DFT results

compound; system; theory; remark; result
amorphous Al2O3 with 7.2 OH per nm²; "reaction O-[C3H9Si]* + MoO2(acac)2 → O-MoO(acac)2(O[C3H9Si])* (MoO2(acac)2 = bis(acetylacetonato)dioxomolybdenum) at a full inhibitor layer of (dimethylamino)trimethylsilane (bound by SiMe3(NMe2) + H* → SiC3H9* + C2H7N; 2.7 per nm²), 1.11 nm² cell"; ωB97M-V//r2SCAN+rVV10; "not checked against measurements; one patch of a glass that a learned potential made; the slab has a lower form"; "ΔETS (vs. separated reactants) 0.86 eV; activation barrier from the adsorbed state 1.85 eV; ΔE, separated reactants → adsorbed products 0.18 eV"
amorphous SiO2 surface with an OH density of 4.1 nm⁻²; "reaction [C6H5O]* + Ru(EtCp)2 → EtCp* + [C6H5O]Ru(EtCp) (Ru(EtCp)2 = bis(ethylcyclopentadienyl)ruthenium) at a full inhibitor layer of phenol (bound by phenol + OH* → C6H5O* + H2O; 4.1 per nm²), 1.45 nm² cell"; optB88-vdW//r2SCAN+rVV10; "not checked against measurements; from a constrained structure, not a true saddle; one patch of a glass that a learned potential made; the slab has a lower form"; "ΔETS (vs. separated reactants) 4.49 eV; activation barrier from the adsorbed state 5.65 eV"
Si0.5Ge0.5(100), with OH on each dimer's Si and H on its Ge, on alternate sides of the row; "reaction Ge-H* + Ru(tmm)(CO)3 → Ge-Ru(CO)3(tmm·H)* (Ru(tmm)(CO)3 = tricarbonyl(trimethylenemethane)ruthenium) at a full inhibitor layer of (dimethylamino)trimethylsilane (bound by SiMe3(NMe2) + H* → SiC3H9* + C2H7N; 3.3 per nm²), less one molecule per cell,, 1.22 nm² cell, gas at 10 Pa"; transition-state theory on HSE06-D3(BJ)//r2SCAN+rVV10; "not checked against measurements; from a constrained structure, not a true saddle; one random arrangement of the alloy; the product can fall back, so it assumes a further step that takes 1 s; with estimated vibrations"; "log10(net TOF / s⁻¹) at 150 °C, without competing reactions -24.1; log10(net TOF / s⁻¹) at 250 °C, without competing reactions -22.2; log10(net TOF / s⁻¹) at 350 °C, without competing reactions -21.0"
TiN(111) slab with NH groups filling all the positions that would continue the N sublattice; reaction N-H* + RuCp2 → N-Ru(C5H5)* + CpH (RuCp2 = bis(cyclopentadienyl)ruthenium), 0.93 nm² cell; rev-vdW-DF2//r2SCAN+rVV10; "not checked against measurements; the gaseous product is hardly bound there"; ΔE, separated reactants → adsorbed products 1.83 eV
pristine Mo(110); "reaction [C8H17O3P]H* + MoCl5 → [C8H17O3P]MoCl4* + HCl at a full inhibitor layer of octylphosphonic acid (bound by OctPO3H2 → PC8H18O3* + ½ H2; 5.9 per nm²), 1.54 nm² cell"; optB88-vdW//r2SCAN+rVV10; "not checked against measurements; from a constrained structure, not a true saddle; the adsorbed precursor is ionized, so this holds only at about one per cell"; activation barrier from the adsorbed state 8.28 eV
bare Rh(111); "reaction MoO2Cl2 → MoO2Cl* + Cl* at a full inhibitor layer of aniline (bound by aniline → C6H6N* + ½ H2; 3.0 per nm²), less one molecule per cell,, 0.99 nm² cell, gas at 10 Pa"; transition-state theory on r2SCAN+rVV10; "not checked against measurements; r2SCAN+rVV10's magnetism here may be an artefact; the product can fall back, so it assumes a further step that takes 1 s; with estimated vibrations"; "log10(net TOF / s⁻¹) at 250 °C, without competing reactions -8.7; log10(net TOF / s⁻¹) at 400 °C, without competing reactions -6.7; log10(net TOF / s⁻¹) at 550 °C, without competing reactions -5.5"
pristine Ru(0001); reaction Ru(acac)3 → Ru(acac)2* + acac* (Ru(acac)3 = tris(acetylacetonato)ruthenium), 1.57 nm² cell, gas at 10 Pa; transition-state theory on optB88-vdW//r2SCAN+rVV10; "r2SCAN+rVV10 missed its lab check on sticking probabilities; a higher saddle may lie on the way; crowded by its periodic images; the adsorbed molecule has a nearly broken bond; the product can fall back, so it assumes a further step that takes 1 s"; "log10(net TOF / s⁻¹) at 150 °C, without competing reactions -0.9; log10(net TOF / s⁻¹) at 250 °C, without competing reactions -0.6; log10(net TOF / s⁻¹) at 350 °C, without competing reactions -0.4; log10(net TOF / s⁻¹) at 450 °C, without competing reactions -0.2"
amorphous HfO2 surface with an OH density of 6.7 nm⁻²; "reaction [CH3S]* + HfCl4 → Cl* + [CH3S]HfCl3 at a full inhibitor layer of methanethiol (bound by MeSH + OH* → CH3S* + H2O; 3.3 per nm²), less one molecule per cell,, 1.19 nm² cell, gas at 10 Pa"; transition-state theory on r2SCAN+rVV10; "not checked against measurements; from a constrained structure, not a true saddle; in the adsorbed product the ligand only bridges to the surface; one patch of a glass that a learned potential made; the true top may be higher; with estimated vibrations"; "log10(net TOF / s⁻¹) at 150 °C, without competing reactions -0.4; log10(net TOF / s⁻¹) at 250 °C, without competing reactions 3.1; log10(net TOF / s⁻¹) at 350 °C, without competing reactions 4.0"
hydroxylated rutile SnO2(110) (4.7 terminal and 4.7 bridging OH per nm²); reaction O-H* + RuCp2 → O-Ru(C5H5)* + CpH (RuCp2 = bis(cyclopentadienyl)ruthenium), 1.29 nm² cell, gas at 10 Pa; transition-state theory on HSE06-D3(BJ)//r2SCAN+rVV10; "r2SCAN+rVV10 missed its lab check on sticking probabilities; other bonds change too; sensitive to the slab's thickness"; "lg(k_rev/s⁻¹), T = 250 °C 9.5; log10 of the probability of reaction per gas-surface collision at 250 °C -17.6"
amorphous MoO3 with an OH density of 4.1 nm⁻², as a model of native Mo oxide; "reaction O-H* + MoO2Cl2 → O-MoO2Cl* + HCl at a full inhibitor layer of bis(dimethylamino)dimethylsilane (bound by SiMe2(NMe2)2 + H* → SiC4H12N* + C2H7N; 2.0 per nm²), 1.46 nm² cell, gas at 10 Pa"; transition-state theory on r2SCAN+rVV10; "not checked against measurements; from a constrained structure, not a true saddle; one patch of a glass that a learned potential made; with estimated vibrations"; "log10(net TOF / s⁻¹) at 250 °C, without competing reactions -0.2; log10(net TOF / s⁻¹) at 400 °C, without competing reactions -0.4; log10(net TOF / s⁻¹) at 550 °C, without competing reactions -0.5"
amorphous-like RuO2 layer on Ru(0001) with 3.8 surface OH per nm² (modelling Ru's native oxide); "reaction Ru(acac)3 → C15H20O6Ru* + H* (by C-H scission; Ru(acac)3 = tris(acetylacetonato)ruthenium), 1.57 nm² cell"; r2SCAN+rVV10; one patch of a glass that a learned potential made; "partial charge of the reacting Ru atom at the transition state from Bader analysis 1.33 e; partial charge of the reacting O atom at the transition state from Bader analysis -1.11 e; partial charge of the reacting C atom at the transition state from Bader analysis -0.17 e; partial charge of the reacting H atom at the transition state from Bader analysis 0.49 e"
amorphous Ta2O5 surface with an OH density of 4.7 nm⁻²; "reaction Ru(PhEt)(Et-chd) → RuC8H12* + C8H10* (and then C8H10 leaves to the gas; Ru(PhEt)(Et-chd) = (1-ethyl-1,4-cyclohexadiene)(ethylbenzene)ruthenium), 1.27 nm² cell"; r2SCAN+rVV10; "not checked against measurements; one patch of a glass that a learned potential made; the slab has a lower form"; "E(adsorbed products) − E(separated reactants), with the surface annealed -0.42 eV; ΔE_rxn (separated reactants → separated products, surface annealed) 0.31 eV; desorption energy of the gaseous by-product 0.73 eV"
bare NiSi(010), in the setting Pnma, whose b is the shortest axis; reaction MoO2Cl2 → MoOCl2* + O*, 1.13 nm² cell, gas at 10 Pa; transition-state theory on r2SCAN+rVV10; "this method missed its lab check on sticking probabilities; a structure isn't fully relaxed; includes a rearrangement of the surface; other bonds change too; the adsorbed molecule has a nearly broken bond; the product can fall back, so it assumes a further step that takes 1 s; the slab has a lower form"; "log10(net TOF / s⁻¹) at 150 °C, without competing reactions -15.0; log10(net TOF / s⁻¹) at 250 °C, without competing reactions -12.3; log10(net TOF / s⁻¹) at 350 °C, without competing reactions -10.4; log10(net TOF / s⁻¹) at 450 °C, without competing reactions -9.1"
beta-Si3N4 (0001) with 6.0 OH and 6.0 NH groups per nm²; reaction N-H* + Ru(C6H6)(chd) → N-Ru(chd)(C6H6·H)* (Ru(C6H6)(chd) = (benzene)(1,3-cyclohexadiene)ruthenium), 1.50 nm² cell, gas at 10 Pa; transition-state theory on ωB97M-V//r2SCAN+rVV10; "r2SCAN+rVV10 missed its lab check on sticking probabilities; a lower path may exist; a structure isn't fully relaxed; other bonds change too; the saddle may be that of another motion; the slab has a lower form; with estimated vibrations"; log10(k/s⁻¹) from the adsorbed state at 250 °C -20.7
wurtzite CoO(0001) with 5.7 bridging OH per nm² (a model of cobalt's native oxide); "reaction Ru(tmm)(CO)3 → C7H5O3Ru* + H* (by C-H scission, and then H2O leaves to the gas; Ru(tmm)(CO)3 = tricarbonyl(trimethylenemethane)ruthenium) at a full inhibitor layer of (dimethylamino)trimethylsilane (bound by SiMe3(NMe2) + H* → SiC3H9* + C2H7N; 2.8 per nm²), 1.40 nm² cell"; rev-vdW-DF2//r2SCAN+rVV10; "not checked against measurements; an unconfirmed saddle; this method nearly closes the oxide's gap"; "ΔETS (vs. separated reactants) 2.69 eV; activation barrier from the adsorbed state 3.02 eV; ΔETS, inhibited minus uninhibited surface, each at its best site 2.36 eV"
pristine W(110); "reaction [C2H5O]* + HfCl4 → Cl* + [C2H5O]HfCl3 at a full inhibitor layer of ethanol (bound by EtOH → C2H5O* + ½ H2; 6.7 per nm²), 1.48 nm² cell, gas at 10 Pa"; transition-state theory on r2SCAN+rVV10; "not checked against measurements; a higher saddle may lie on the way; a lower path may exist; an unconfirmed saddle; with estimated vibrations"; log10 of the attempt frequency for reaction from the adsorbed state in s⁻¹ at 250 °C 11.3
pristine Co(0001); "tricarbonyl(trimethylenemethane)ruthenium adsorbed on a full inhibitor layer of trimethoxy(propyl)silane (bound by Si(nPr)(OMe)3 → SiC6H15O3* + ½ H2; 1.4 per nm²), 1.47 nm² cell, gas at 10 Pa"; transition-state theory on rev-vdW-DF2//r2SCAN+rVV10; "not checked against measurements; it binds more strongly between the inhibitors; with estimated vibrations"; log10 of the equilibrium site occupancy (fraction of sites) by the intact molecule at 250 °C, neglecting reactions -10.1
bare (110) face of NiAl; reaction HfCp(NMe2)3 → Hf(C5H5)(NMe2)2* + NMe2* (HfCp(NMe2)3 = (cyclopentadienyl)tris(dimethylamido)hafnium), 0.92 nm² cell; r2SCAN+rVV10; not checked against measurements; ΔE, separated reactants → adsorbed products -1.18 eV
uncovered cubic TaN(100) in a distorted form; "reaction MoO2Cl2 → MoOCl2* + O* at a full inhibitor layer of pyridine (bound by pyridine → C5H4N* + ½ H2; 5.2 per nm²), 1.54 nm² cell"; r2SCAN+rVV10; "the ideal slab's distortion is peculiar to this cell; the reference layer relaxed to a lower form"; "interatomic distance between the reacting molybdenum and oxygen atoms at the transition state 2.79 angstrom; interatomic distance between the reacting oxygen and tantalum atoms at the transition state 1.80 angstrom"
pristine Cu(111); "reaction [CH3S]* + Ru(tmm)(CO)3 → [CH3S]Ru(tmm)(CO)2* + CO (Ru(tmm)(CO)3 = tricarbonyl(trimethylenemethane)ruthenium) at a full inhibitor layer of methanethiol (bound by MeSH → CH3S* + ½ H2; 6.1 per nm²), less one molecule per cell,, 1.48 nm² cell, gas at 10 Pa"; transition-state theory on r2SCAN+rVV10; "not checked against measurements; the separated products may be too high; with estimated vibrations"; "log10(ν_des / s⁻¹) of the gaseous product at 250 °C 14.5; log10 of the desorption rate constant of the gaseous product in s⁻¹ at 250 °C 5.3"
bare Ir(111); reaction HfCp(NMe2)3 → Hf(NMe2)3* + C5H5* (HfCp(NMe2)3 = (cyclopentadienyl)tris(dimethylamido)hafnium), 1.02 nm² cell, gas at 10 Pa; transition-state theory on optB88-vdW//r2SCAN+rVV10; "r2SCAN+rVV10 missed its lab check on sticking probabilities; crowded by its periodic images; the adsorbed molecule has a nearly broken bond; with estimated vibrations"; log10(k/s⁻¹) from the adsorbed state at 250 °C -1.8
silicon (100)-(2×1) surface in which every dimer carries one OH group and one hydrogen atom (OH always on the same side of the row); "reaction O-[C3H9Si]* + Hf(NMe2)4 → O-Hf(NMe2)3* + [C3H9Si]NMe2 (Hf(NMe2)4 = tetrakis(dimethylamido)hafnium) at a full inhibitor layer of (dimethylamino)trimethylsilane (bound by SiMe3(NMe2) + H* → SiC3H9* + C2H7N; 3.4 per nm²), 1.18 nm² cell, gas at 10 Pa"; transition-state theory on HSE06-D3(BJ)//r2SCAN+rVV10; "not checked against measurements; from a constrained structure, not a true saddle; the final products' energy is unknown; with estimated vibrations"; "log10(net TOF / s⁻¹) at 150 °C, without competing reactions -52.5; log10(net TOF / s⁻¹) at 250 °C, without competing reactions -43.5; log10(net TOF / s⁻¹) at 350 °C, without competing reactions -37.4"
hydroxylated monoclinic ZrO2(-111), with 4.5 bridging OH per nm², carrying the product of O-H* + Ru(PhEt)(Et-chd) → O-Ru(PhEt)(Et-chd·H)*; reaction Ru(PhEt)(Et-chd·H)* + H2 → Ru(Et-chd·H)(H2)* + PhEt (with further changes of bonds, with the co-reactant's H-H bond parted), 1.33 nm² cell, gas at 10 Pa; transition-state theory on HSE06-D3(BJ)//r2SCAN+rVV10; "not checked against measurements; a lower path may exist; an unconfirmed saddle; other bonds change too; the saddle may be that of another motion; with estimated vibrations"; log10(k/s⁻¹) from the adsorbed state at 250 °C -0.1
bare (100) face of TiC; reaction HfCp(NMe2)3 → Hf(NMe2)3* + C5H5* (HfCp(NMe2)3 = (cyclopentadienyl)tris(dimethylamido)hafnium), 1.21 nm² cell, gas at 10 Pa; transition-state theory on r2SCAN+rVV10; "this method missed its lab check on sticking probabilities; a higher saddle may lie on the way; a structure isn't fully relaxed; the product can fall back, so it assumes a further step that takes 1 s; the saddle covers only part of the step; with estimated vibrations"; "log10(net TOF / s⁻¹) at 150 °C, without competing reactions -9.4; log10(net TOF / s⁻¹) at 250 °C, without competing reactions -11.4; log10(net TOF / s⁻¹) at 350 °C, without competing reactions -12.8; log10(net TOF / s⁻¹) at 450 °C, without competing reactions -13.7"